Calculated properties

Task: estimate the PBEsol result for NbWCo6 in P-6m2.
Answer: E_f -0.2 eV/atom

Task: estimate the PBEsol result for NbTaC in #156 (at the lattice parameters of TaNbN).
Answer: theoretical energy gap 0.0 eV

Q: What does PBE+D3(BJ) give for AlB2N3 in I-4m2 (-1.6% biaxial strain in the (001) plane) (remark: doubtful)?
A: The hole effective mass (harmonic mean over directions) is 0.791 m₀.

Measurements on La2O2S (P-3m1) at ambient pressure find a density of 5.77 g/cm³. Measurements on La2O2S (hexagonal, P-3m1) at ambient pressure find a = 4.052, c = 6.946 Å (powder, XRD Rietveld refinement).
Q: What does PBEsol give for hexagonal La2O2S in #164 (under an applied pressure of 4 GPa)?
A: The unit cell dimension a is 3.973 Å, the lattice parameter c is 6.782 Å, the ρ_calc is 6.122 g/cc, the average nearest-neighbour interatomic distance is 2.496 Å, the minimum distance from S to its nearest neighbors is 2.969 Å and the d_max from S to its first coordination shell is 2.969 Å.

Task: estimate the PBEsol result for MoP in #187 (uniaxial strain ε = -0.75% along [1-100]).
Answer: average transverse strain 0.187 %

Q: What does WC give for AgW3 in #221?
A: The E_f is 0.5 eV/atom.

Q: What does PBEsol give for PbCl2 in #225?
A: The electron band mass is 0.45 m₀.

Q: What does PBEsol give for Al2PSb in #115 (uniaxial strain ε = -1% along [100])?
A: The lattice parameter c is 5.842 Å, the ρ_calc is 3.527 g/cc, the average nearest-neighbour interatomic distance is 2.464 Å, the minimum distance from Sb to its nearest neighbors is 2.606 Å, the d_max from Sb to its first coordination shell is 2.611 Å and the average transverse strain is 0.255 %.

Task: estimate the PBE result for LuRbS2 in #166 (at the lattice parameters of KLuS2).
Answer: electron band mass 0.49 m₀

Task: estimate the PBEsol result for B2AsSb in P-4m2 (+2.4% biaxial strain in the (001) plane) (remark: without LO-TO splitting).
Answer: highest Γ-point phonon frequency 644 cm^-1

As measured, CaSe (Fm-3m) has a band gap of 3.85 eV (NaCl type, single crystal, 2 K, indirect, X conduction band to Gamma valence band).
Q: What does GW (G0W0@PBE) give for rocksalt CaSe?
A: The theoretical energy gap is 3.6 eV.

Task: estimate the PBEsol result for CaAl2Si2-type Cd2BaAs2.
Answer: cell volume per atom 27 Å³ per atom